Simulation summary

* amorphous indium-gallium oxide (2:1 In:Ga), O atom (bonded to 1 In and 2 Ga; 2.82 Å from the defect) at interstitial H (charge +1; as a hydroxyl; nearest metals Ga at 2.5 Å, Ga at 2.6 Å, Ga at 2.6 Å, In at 2.8 Å and In at 2.9 Å): DFT-r2SCAN (remark: such values missed their lab check; a learned potential made the glass) quadrupole coupling C_Q of ¹⁷O 4.55 MHz, field-gradient asymmetry η 0.41